Computed values

## KMnH3 (Pm-3m)
r2SCAN results
density: 2.61 g/cm³
cohesive energy: 2.40 eV/atom

## orthorhombic Zn₃Au₂Ba (Cmcm)
r2SCAN results
computed band gap: 0.0 eV

## orthorhombic WMnN₂ (Pbcm)
r2SCAN results
net magnetic moment: 0.0 μB per atom

## orthorhombic BAsO₄ (C222₁)
r2SCAN results
formation energy: -1.8 eV per atom